Simulation summary

Within r²SCAN, Ba2SrO3 (Immm) (-3% uniaxial strain along [010]) is found to have a total energy per atom referenced to zero strain of 7.331 meV atom⁻¹ and a uniaxial stress (tension positive) of -4.114 GPa.
Within HSE06, rhombohedral Li2MgZnH6 (R3) is found to have a calculated band gap of 3.5 eV.